According to HSE06 on r2SCAN+rVV10 geometries, layered hexagonal (held flat) GaN with As on 8.33% of the anion sites (unstrained Ga48N44As4 supercell) (remark: this method missed its lab check) has a computed Eg (counting any defect levels) of 2.1 eV. At the r2SCAN-D4//ωB97X-D3(BJ) level, the gas-phase dissociative electron attachment e⁻ + InH2Ph → InH2⁻ + Ph (remark: not checked against measurements) shows a 0 K thermochemical limit for the reaction of 1.58 eV. According to scalar-relativistic Hartree-Fock, an isolated pair of neutral As and In atoms (lowest electronic state found, relative to the separate atoms) (remark: not checked against measurements) has an interaction energy at a separation of 0.3 Å of 9821.5 eV, an interaction energy at a separation of 0.35 Å of 6615.4 eV, an interaction energy at a separation of 0.4 Å of 4680.4 eV, an interaction energy at a separation of 0.45 Å of 3314.3 eV, an interaction energy at a separation of 0.5 Å of 2365.3 eV and an interaction energy at a separation of 0.6 Å of 1307.5 eV. At the r2SCAN+rVV10 level, the reaction Hf-O-H* + Ti(OMe)4 → Hf-O-Ti(OMe)3* + MeOH (next cycle's ligand exchange; following O-H* + HfCl4 → O-HfCl3* + HCl and then O-HfCl3* + H2O → O-HfCl2(OH)* + HCl and then O-HfCl2(OH)* + H2O → O-HfCl(OH)2* + HCl and then O-HfCl(OH)2* + H2O → O-Hf(OH)3* + HCl; the grafted Hf is bonded to one O and one OH of the surface) on α-cristobalite SiO2(101) with 4.9 single silanols per nm² (1.63 nm² cell) shows a difference in zero-point energy between the transition state and the adsorbed state of -0.10 eV, a ΔZPE of the transition state relative to the separated reactants of -0.06 eV, a ZPE shift of the initial-state adsorption energy (before reaction) of 0.04 eV and a zero-point vibrational contribution to the energy of reaction, from isolated reactants to isolated products of 0.00 eV. At the DFT-LDA level, wurtzite Al0.75Sc0.25N doped with 8.33% B on the cation sites ((0001) layer, -3% biaxial strain, one quasi-random Al32Sc12B4N48 structure, lowest polarization-inversion path found with no constraint on the path, 48 formula units) (remark: not checked against measurements) shows a ferroelectric switching barrier of 44.4 meV per formula unit. At the transition-state theory on rev-vdW-DF2 on r2SCAN+rVV10 geometries level, one NH3 molecule in a-SiN:H with 20 at.% H (Si44N62H26 model) (remark: not checked against measurements; the glass is a bond-switching model; may hold only below about 10^0 Pa; for the intact gas, which may also react with the glass; uncertain by an order of magnitude or more; a real film may be far more permeable; in some cells a lower path may be missing) shows a lg P at 25 °C (permeability P in mol/(m·s·Pa), dilute permeant, median over 5 cells) of -48.0. At the DFT (r2SCAN) level, the (21-30)-oriented 180° domain wall in SiC with the wurtzite structure (array of kinks spaced 2.5 cells apart on an IDB*, wall moves as the kinks move, -4% equibiaxial strain in the (0001) plane) (remark: not checked against measurements) shows a wall energy of 624.5 mJ/m², an areal energy barrier for rigid domain-wall motion by one step of 479.5 mJ/m² and a difference in polarization between the domains on either side of the wall of 419.4 μC cm⁻². According to a collision-limit estimate on ωB97M-V//PBE0-D3(BJ), the gas-phase reaction Cu(MeCp) → Cu + MeCp (remark: not checked against measurements) has a maximum possible log10 k∞ at 200 °C, k∞ in s⁻¹ of -7.2, a maximum possible log10 k∞ at 300 °C, k∞ in s⁻¹ of -3.1 and a maximum possible log10 k∞ at 400 °C, k∞ in s⁻¹ of -0.1. At the RPBE + a Boltzmann size-effect model level, L10 CuAu (orientation-averaged, single crystal, diffuse surface scattering (p = 0)) (remark: not checked against measurements; its bulk resistivity comes from a calculation that missed its lab check; the lattice has imaginary phonons at 295 K in one or more functionals) shows a resistivity of a 5 nm wide square wire at 295 K of 19.4 μΩ cm, a resistivity of a 10 nm wide square wire at 295 K of 11.5 μΩ cm, a resistivity of a 20 nm wide square wire at 295 K of 7.40 μΩ cm and a resistivity of a 50 nm wide square wire at 295 K of 4.91 μΩ cm. At the LAK on r2SCAN geometries level, an O atom (bonded to 3 In and 1 Zn at 1.96 to 2.25 Å) in amorphous In-Ga-Zn-O (In:Ga:Zn = 4:1:1) (pristine, quenched model 4) (remark: such values missed their lab check; a learned potential made the glass) shows a ¹⁷O quadrupole coupling constant (C_Q) of 4.22 MHz. At the LAK on r2SCAN geometries level, a Zn atom (bonded to 4 O at 1.89 to 2.03 Å) in low-density non-crystalline InGaZnO4 (mass density 4.75 g/cm³) (pristine, quenched model 2) (remark: such values missed their lab check; a learned potential made the glass; the sign means little, as η is near 1) shows a QCC C_Q for Zn-67 of -19.3 MHz. At the RPBE-D3//r2SCAN+rVV10 level, MeNH2 adsorbed on hydroxylated anatase TiO2(001), with 4.7 terminal OH per nm² (coverage 0.78 per nm², intact) (remark: not checked against measurements; the real surface's reconstruction is left out; at best metastable, as a reacted form is lower in r2SCAN+rVV10) shows an Ead (negative values indicate attraction to the surface) of -0.94 eV. At the rev-vdW-DF2 level, CH3Br* → CH3* + Br* on the Al-terminated Al3Ti(110) surface (remark: this method missed its lab check) shows an Ea from the adsorbed reactant of 0.60 eV and a transition-state energy relative to the gas-phase reactant of 0.23 eV. According to BEEF-vdW on rescaled rev-vdW-DF2 geometries, the Si_Ru defect 4.6 Å below the Ru(10-10) surface (remark: the same calculation in rev-vdW-DF2 missed its lab check on pure metals) has a Si_Ru defect formation energy with chemical potentials from solid Si and solid Ru of -0.38 eV. At the CCSD(T)//ωB97X-D3(BJ) level, the gas-phase dissociative ionization e⁻ + Mg(OH)(OEt) → Mg(OEt)⁺ + OH + 2 e⁻ (remark: not checked against measurements) shows a 0 K thermochemical limit for the reaction of 11.99 eV. According to scalar-relativistic r2SCAN, a pair of neutral He and Y atoms in vacuum (in the lowest electronic state located) has an energy of the highest occupied orbital at an internuclear distance of 0.7 Å of -3.12 eV, an energy of the highest occupied orbital at an internuclear distance of 0.8 Å of -2.97 eV, an energy of the highest occupied orbital at an internuclear distance of 0.9 Å of -2.88 eV, an energy of the highest occupied orbital at an internuclear distance of 1 Å of -3.93 eV, an energy of the highest occupied orbital at an internuclear distance of 1.1 Å of -3.79 eV and an energy of the highest occupied orbital at an internuclear distance of 1.2 Å of -3.65 eV. According to LC-ωPBE-D3(BJ)/SMD//B3LYP-D4, the aqueous oxidation of the Ge-Ge bond of Ge(SiH3)2(OH)-GeH3 (a cluster model of SiGe) by peracetic acid (one-step oxidation, [etchant] = 1 M, 3 extra explicit H2O) (remark: this method missed its lab check; the change with temperature is unreliable; B3LYP-D4 and ωB97M-V disagree, so the saddle may be misplaced; ωB97M-V's barriers for Ge and SiGe are far above those from measured etch rates) has a common logarithm of the transition-state theory (TST) rate per bond per second in 1 molar etchant at 80 °C of -12.1. At the B2GP-PLYP-D3(BJ)//ωB97X-D3(BJ) level, the gas-phase dissociation HOCl → OH + Cl (remark: not checked against measurements) shows a bond dissociation energy D_0 of 2.20 eV. At the PBE0-D3(BJ) level, gaseous [Sc(OtBu)3]2 shows a closest Sc-O separation between the central atom and its ligands of 1.878 angstrom, a longest Sc-O bond length, centre to ligand of 2.069 angstrom, a central Sc atomic charge from intrinsic atomic orbitals of 1.36 e, an atoms-in-molecules (AIM) charge of the central Sc atom of 2.10 e and an internuclear distance between the central atoms of 3.161 angstrom. At the r2SCAN-D4//ωB97X-D3(BJ) level, the ion-pair process e⁻ + Ni(CO)2(N2) → [Ni(CO)(N2)]⁻ + [CO]⁺ + e⁻ (gas phase) (remark: not checked against measurements; the double hybrid and the other functionals disagree) shows a 0 K thermochemical limit for the reaction of 14.76 eV. At the rev-vdW-DF2//r2SCAN+rVV10 level, the removal of one surface atom as H2O(g) on originally bare (0001) face of alpha-Al2O3 after uptake of 7.3 HCl molecules per square nanometer (1.37 nm² surface cell) (remark: not checked against measurements; a rebuilt layer, which a real surface needn't reach; an upper bound) shows a minimum removal energy over the sites sampled, any ligands coming from the surface of 2.05 eV. At the transition-state theory on rev-vdW-DF2//r2SCAN+rVV10 level, the reaction Ru(EtCp)2 → C14H17Ru* + H* (by C-H scission; Ru(EtCp)2 = bis(ethylcyclopentadienyl)ruthenium) at a full inhibitor layer of aniline (bound by aniline → C6H6N* + ½ H2; 2.6 per nm²) on pristine Mo(110) (at a gas pressure of 10 Pa, in a 1.54 nm² simulation cell) (remark: not checked against measurements; a product has no bond to the surface, and might desorb; an unconfirmed saddle; assumes that the H is carried off; other bonds change too; with estimated vibrations) shows a base-10 logarithm of the per-site net rate in s⁻¹ at 150 °C, assuming no competing reactions of -21.1, a base-10 logarithm of the per-site net rate in s⁻¹ at 250 °C, assuming no competing reactions of -17.4 and a base-10 logarithm of the per-site net rate in s⁻¹ at 350 °C, assuming no competing reactions of -14.8. At the r2SCAN-D4/SMD//B3LYP-D4 level, the wet-etch step in which HCl in water breaks the Si-O bond of the SiO2 cluster model Si(OSiH3)2F-OSiH3 (microsolvated by 3 additional H2O, c(preassociated etchant) = 1 mol/L, associative path) (remark: this method missed its lab check) shows a Gibbs energy change ΔG for forming the prereaction complex from the separated reactants at 25 °C of 29.3 kJ/mol, a relative Gibbs energy of the intermediate adduct (25 °C, separated reactants taken as zero) of 79.4 kJ/mol, a free-energy change from the separated reactants to the second transition state (Si–O bond scission accompanied by hydrogen transfer) at 25 °C of 100.0 kJ/mol and a Gibbs free energy of the product complex relative to the separated reactants at 25 °C of 84.6 kJ/mol. According to optB88-vdW//rev-vdW-DF2, SiClI2 adsorbed on Si-terminated PtSi(011) (axes b < a < c) (remark: the same calculation in rev-vdW-DF2 missed its lab check; a bond is so stretched that an adsorbate may be little more than its pieces) has an E_f (vs. HCl(g), SiH4(g), HI(g), H2(g)) of -3.82 eV. According to PBE0-D3(BJ), the gas-phase reaction HfCl3(NiPr2) → HfCl3 + NiPr2 has a Hf-N internuclear distance to the outgoing ligand in the undissociated reactant of 1.965 angstrom, a summed Wiberg-Mayer bond order to the departing ligand of 1.13, a reciprocal of the compliance constant of the bond that breaks of 387 N/m, a q_Bader(leaving ligand) in the reactant of -0.46 e and a ΔE_elec for dissociation into unrelaxed fragments of 447 kJ/mol. At the DFT-LDA level, wurtzite ZnO doped with 8.33% Cd on the cation sites (zero stress, one Zn44Cd4O48 special quasirandom structure (SQS)) (remark: not checked against measurements) shows an electromechanical coupling factor kt² of 8.0 %. At the DD-r2SCAN level, Mn replacing Si in sinoite (Si2N2O) (most stable configuration of each charge state) (remark: not checked against measurements) shows an E(2-/-) - E_VBM of 4.47 eV, a pressure coefficient of ε(-1/-2) − EV of 39 meV/GPa and a d[EC − ε(-1/-2)]/dP of 25 meV/GPa. According to HSE06 on r2SCAN geometries, Ge on Ga's site at the threading screw (c-type) dislocation in GaN [No. 186] (Burgers vector b = [0001], ξ ∥ [0001], most stable core structure found, defect spacing of 10.4 Å along the dislocation line) (remark: the same calculation in r2SCAN missed its lab check in Si) has a segregation energy to the dislocation for charge state +1, sign chosen so that positive means attraction of 0.80 eV. At the hybrid DFT (HSE06) level, Zn-Hf co-doped wurtzite AlN with 16.7% Zn and 16.7% Hf on the cation sites (0 GPa, Al32Zn8Hf8N48 quasirandom supercell, single configuration, one polar domain) (remark: not checked against measurements) shows a piezoelectric tensor element e33 of 2.11 C/m², a piezoelectric tensor element e31 of -0.64 C/m², a piezoelectric tensor element e15 of -0.29 C/m² and a clamped-film piezoelectric coefficient e31,f of -1.63 C/m². At the r2SCAN+rVV10 level, one H2 molecule in phosphosilicate glass with one P to eight Si (modelled as Si32P4O74) (at one cell's lowest site, centred 2.94 Å from the nearest atom of the undisturbed glass, closest contact H to O 2.60 Å, at rest) (remark: the glass is a bond-switching model) shows a highest harmonic frequency of the guest (host atoms fixed) of 4360 1/cm, a 2nd highest harmonic vibrational wavenumber of the guest in the rigid glass of 310 1/cm, a 3rd highest harmonic frequency from the guest-only partial Hessian of 280 1/cm, a 4th highest harmonic frequency of the guest (host atoms fixed) of 200 1/cm and a 5th highest harmonic frequency of the guest (host atoms fixed) of 130 1/cm. According to hybrid DFT (HSE06), Mg replacing B in zinc-blende BP [No. 216] has a nearest-neighbour Mg–P distance, charge state +1 of 2.26 angstrom, an off-center displacement of Mg (charge state +1) of 0.15 angstrom, a nearest-neighbour Mg–P distance, charge state 0 of 2.25 angstrom, an off-center displacement of Mg (charge state 0) of 0.06 angstrom, a nearest-neighbour Mg–P distance, charge state -1 of 2.23 angstrom and an off-center displacement of Mg (charge state -1) of 0.02 angstrom. According to LAK on r2SCAN geometries, a Zn atom (bonded to 4 O; 2.67 Å from the defect) at interstitial H (charge -1; as H on metal; nearest metals Zn at 1.6 Å, In at 2.1 Å, Zn at 2.6 Å, Zn at 2.7 Å and Zn at 3.1 Å) in amorphous In-Ga-Zn-O (In:Ga:Zn = 3:1:2) (remark: such values missed their lab check; a learned potential made the glass; usually not the lowest form at this charge) has a QCC C_Q for Zn-67 of 34.5 MHz.